Computed values

With LDA, we obtain for CoCuTi₂ (space group P4/mmm) (remark: doubtful) a net magnetic moment μ of 0.00 μB per atom. With GGA-PBEsol, we obtain for CoPt2NiAl4 (space group I4mm) (+2% biaxial strain in the (001) plane) a net magnetic moment μ of 0.10 μB per atom.